Simulation summary

Sc3Sb2Se (Immm)
functional: HSE06
DOS near E_F (about ±0.2 eV): 0.288 states/eV per atom

CdScSbTe (R3m)
functional: r²SCAN
remark: without LO-TO splitting
highest-frequency Γ mode without LO–TO splitting: 228 1/cm

TaCs3S2Se2 (Fmm2), biaxial ε_∥ = +2%, (001) plane
functional: PBEsol
E_strained − E_unstrained: 3.328 meV/atom
average in-plane normal stress (+ tensile, − compressive): 0.680 GPa

Sc2S3 (C2/m), -0.75% uniaxial strain along [010]
functional: DD-r2SCANH
theoretical lowest direct bandgap: 2.511 eV
measured: unstrained Sc2S3 (Fddd): band gap 2.78 eV

CuKS (P-6m2)
functional: LDA
remark: without LO-TO splitting
highest-frequency Γ mode without LO–TO splitting: 287 1/cm

ordered Cs0.5Rb0.5AgS (P4mm)
functional: vdW-DF2
remark: without LO-TO splitting
highest-frequency Γ mode without LO–TO splitting: 181 1/cm

AsTe2 (C2/m), shear strain of +1.5% between the [001] and [010] directions
functional: LDA
lowest zone-center optical phonon frequency (negative if imaginary): 46.92 1/cm

TiCu2As2 (P-3m1)
functional: MACE-MPA-0 (machine-learned potential)
arithmetic mean of the Voigt and Reuss shear moduli: 38.85 GPa
Hill-averaged Young's modulus: 103.2 GPa
C11: 148.7 GPa
C12: 71.47 GPa
C13: 72.67 GPa
C33: 169.1 GPa